Ga2Pd3Ba (P6/mmm)
functional: DFT (PBEsol)
lattice constant a: 5.713 Å
lattice constant c: 3.966 Å
density: 8.828 g/cm³
mean distance to the nearest neighbour: 2.699 Å

Ni3CoLa4Ca2 (Cm), -2% biaxial strain parallel to (001)
functional: HSE12s
calculated band gap: 0.00 eV